First-principles data

| Compound | Symmetry | Case | Method | Remark | Result | measured |
|---|---|---|---|---|---|---|
| NiAgIn4 | P4/mmm | - | r2SCAN | - | atomic volume 21.7 Å³ per atom | - |
| NaLiNb2Te4 | P-3m1 | - | mBEEF | - | calculated energy band gap 0.69 eV | - |
| CsKMgPb | Ama2 | - | PET-MAD-S 1.6 (machine-learned potential) | - | atomic volume 46.3 Å³ per atom | - |
| Cu2SiP2 | I-42d | - | PET-OMAD-S (machine-learned potential) | without LO-TO splitting | highest Γ-point phonon frequency 522 cm⁻¹ | - |
| ScRe5 | C2/m | - | PBEsol | without LO-TO splitting | highest Γ-point phonon frequency 319 cm⁻¹ | - |
| corundum-type V2O3 | R-3c | (11-20) biaxial strain, ε_∥ = +1%, ε_⊥ = 0 | PBEsol+DMFT | - | maximum PM-phase persistent d-shell moment 1.691 μ_B; maximum short-time (τ = 0) d-shell moment 2.081 μ_B; mass enhancement m*/m 5.247 | - |
| Hf3ZrO8 | I-42m | biaxial ε_∥ = -1%, (001) plane | PET-OMAD-S (machine-learned potential) | - | atomic volume 10.7 Å³ per atom | - |
| Ta4Co3Ir3Al6 | C2 | - | PBEsol | - | atomic volume 14.3 Å³ per atom | - |
| Ta4V3CrFe4 | P2/m | - | r2SCAN | - | density ρ 11.84 g/cm3; mean nearest-neighbor separation 2.525 Å; a-axis lattice constant 4.773 Å; unit-cell parameter b 5.017 Å; c-axis lattice parameter 6.748 Å; interaxial angle β in the conventional cell 90.57 ° | - |
| CsRbBa2P2 | P-4m2 | - | PET-OMat-S (machine-learned potential) | - | lowest zone-center optical phonon frequency (negative if imaginary) 32.01 cm⁻¹ | - |
| Mg5CuNi2O8 | P4/mmm | - | PBEsol | doubtful | elastic tensor component C44 103.7 GPa; Poisson's ratio (Voigt–Reuss–Hill average) 0.254; polycrystalline longitudinal sound velocity 7.955 km/s; shear sound speed (polycrystalline) 4.571 km/s; Θ_D (elastic) 722.6 K | - |
| Ni6Ge2Si | P-62m | - | AM05 | doubtful: it includes the strain energy of another functional's geometry | heat of formation -0.48 eV/atom | - |
| alpha-Bi2SeO5 | Aem2 | - | PBEsol | doubtful: it includes the strain energy of another functional's geometry | heat of formation -0.97 eV/atom | formation enthalpy = -959.49 kJ/mol (298.15 K, determinations scatter widely, none recommended, calorimetry) |
| NiAs-type MgTe | P63/mmc | - | LDA | - | average electron effective mass 0.26 m₀ | - |
| Sn3Pb4SeTe6 | C2/m | - | PET-OMat-S (machine-learned potential) | - | bulk modulus B_0 39 GPa | - |
| Pd2AgCu3 | P4/mmm | - | PBEsol | - | density of electronic states g(E) within roughly 0.4 eV on either side of the Fermi level 0.345 states/eV per atom | - |
| AlInCr2O8 | P-3m1 | - | PBEsol | - | Θ_D (elastic) 309.7 K | - |
| Zr2VN3 | Immm | +0.5% uniaxial strain along [100] | SevenNet-0 (machine-learned potential) | - | strain energy E_s 0.200 meV/atom; uniaxial stress (tension positive) 1.160 GPa | - |
| Sr2TiSnO6 | Pmm2 | - | r2SCAN | - | calculated energy band gap 2.69 eV | - |
| Ag2CuPO4 | P1 | - | SevenNet-l3i5 (machine-learned potential) | - | heat of formation -1.08 eV/atom | - |
| Sc2W2BC2 | P1 | biaxial ε_∥ = -0.8%, (001) plane | HSE06 | - | calculated energy band gap 0.00 eV | - |
| NaLiLuSbS4 | P2/m | - | PET-OMAD-S (machine-learned potential) | - | VRH shear modulus G 26.98 GPa; E_VRH 70.00 GPa; Poisson's ratio (Voigt–Reuss–Hill average) 0.297; polycrystalline longitudinal sound velocity 4.513 km/s; shear sound speed (polycrystalline) 2.423 km/s; Θ_D (elastic) 294.1 K | - |
| VCoFe | P4/nmm | - | PBEsol+DMFT | - | maximum PM-phase persistent d-shell moment 1.279 μ_B; maximum short-time (τ = 0) d-shell moment 2.084 μ_B; mass enhancement m*/m 2.656 | - |
| FeCo3Pt | P2_1/m | biaxial ε_∥ = -1.5%, (001) plane | PET-OMat-S (machine-learned potential) | - | atomic volume 12.0 Å³ per atom | - |
| Ta2Nb2MoP5 | P-6m2 | -2.25% uniaxial strain along [11-20] | r2SCAN | - | average transverse strain 0.556 % | - |
| HfZr2Se6 | P-3m1 | - | MACE-MPA-0 (machine-learned potential) | - | heat of formation -1.03 eV/atom | - |
| TiMoTaC3 | P3m1 | -2% uniaxial strain along [0001] | PBEsol | - | atomic volume 10.3 Å³ per atom | - |
| FeNiSn | F-43m | - | PBEsol | - | elastic tensor component C12 102.5 GPa; elastic tensor component C44 42.36 GPa; largest local magnetic moment (spin contribution) 2.903 μ_B; Poisson's ratio (Voigt–Reuss–Hill average) 0.355; polycrystalline longitudinal sound velocity 4.765 km/s; shear sound speed (polycrystalline) 2.257 km/s | - |
| Gd2Ni8PbGe | Immm | - | SOGGA | - | calculated energy band gap 0.00 eV | - |
| V2Nb7 | C2/m | at p = 2 GPa | PBEsol | - | Θ_D (elastic) 252.7 K | - |
| CO2 | Pbcn | at p = 4.5 GPa | r2SCAN-L | - | average electron effective mass 0.81 m₀ | - |
| Ta16Cu2Au2AlGa3 | I422 | at p = 1.5 GPa | r2SCAN | - | atomic volume 16.9 Å³ per atom | - |